{"formula": "NbMn2Te6", "sg": "C2/m", "xc": "HSEsol", "largest spin moment on one atom [μB]": 3.936}
{"formula": "V2Ir3Zn", "sg": "P4/mmm", "xc": "DFT-r2SCAN", "lattice constant a [Å]": 2.811, "lattice constant c [Å]": 10.44, "density [g/cm³]": 14.97, "mean distance to the nearest neighbour [Å]": 2.605, "shortest distance from Ir to its first shell of neighbours [Å]": 2.568, "longest distance from Ir to its first shell of neighbours [Å]": 2.811}